Computed values

According to HSE06@PBE, the (11$\bar{2}$0) CdSnMoO$_{6}$ surface in P312, no. 149 (8.0 Å thick) has a computed band gap of 3.50 eV.
According to r²SCAN, La$_{9}$Pd$_{4}$Pt$_{2}$ in P1, no. 1 has a D(E) averaged from about 0.4 eV below to about 0.4 eV above E$_{F}$ of 0.960 states/eV per atom and a ΔE$_{mix}$ vs. R$\bar{3}$ La$_{3}$Pt$_{2}$ and R$\bar{3}$ La$_{3}$Pd$_{2}$ of -2.273 meV/atom.
At the GGA-PBEsol level, oxygen at the nitrogen position ($\mathrm{O_{N}}$) in In$_{3}$NAs$_{2}$ in P3m1, no. 156 (on 1 of 4 sublattice sites) shows a substitution energy E$_{sub}$ of -2.98 eV.
At the GGA-PBE level, the (0001) beta-Si$_{3}$N$_{4}$ surface in P6$_{3}$/m, no. 176 (5.9 Å thick) shows an E$_{surf}$ of 2.54 J/m2. As measured, Si3N4 (phase not stated) has a mean surface energy of 1.8 J/m² (powder, clean, not oxidised).
At the GGA-PBEsol level, the (11$\bar{2}$0) Na$_{2}$LiSbO$_{4}$ surface in P$\bar{6}$m2, no. 187 (3.6 Å thick) shows a computed band gap of 0.17 eV.
At the DFT-LDA level, the (010) Sr$_{3}$Ca$_{2}$O$_{5}$ surface in C2/m, no. 12 (3.5 Å thick) shows an EA of 1.61 eV.
At the PET-OMat-S (machine-learned potential) level, a neutral nitrogen monovacancy ($\mathrm{V_{N}}$) (next to 3 Cr) in HfNbCrN$_{3}$ in P3m1, no. 156 (pure-element reservoirs, 24-atom supercell) shows an E$_{f}$ of 1.15 eV.
At the r²SCAN level, the (11$\bar{2}$0) KYS$_{2}$ surface in R$\bar{3}$m, no. 166 (6.1 Å thick) shows an IP of 4.46 eV.
At the r²SCAN level, zinc at the cobalt position ($\mathrm{Zn_{Co}}$) in CoWP in Pnma, no. 62 (on 1 of 8 sublattice sites) shows a D(E) averaged from about 0.4 eV below to about 0.4 eV above E$_{F}$ of 0.629 states/eV per atom.
At the GGA-PBE level, the (11$\bar{2}$0) TaNbSi surface in P3m1, no. 156 (6.7 Å thick) shows a D(E) averaged from about 0.2 eV below to about 0.2 eV above E$_{F}$ of 0.694 states/eV per atom.
According to HSE, a two-dimensional structure of HfZrSn$_{2}$N$_{4}$Cl$_{4}$ has a computed band gap of 2.59 eV.
At the PET-MAD-S 1.6 (machine-learned potential) level, the (100) surface of GaAl in Cmmm (18.2 Å film) shows an E$_{surf}$ of 0.71 J/m2.